4H-SiC(0001) with each top-layer Si atom saturated by one H, recoil ejection of SiH from the surface, kick 25° from the outward normal at a random open azimuth to the group SiH as a whole, which has 3 Si-C bonds to the surface and whose Si lies 1.49 Å below the highest atom, 0.98 nm² cell at 0 K / r²SCAN / pre-kick mean Si-C bond length to the surface 1.88 Å / Si-H bond length within the group before the kick 1.49 Å / pre-recoil total Bader charge of the fragment 2.05 e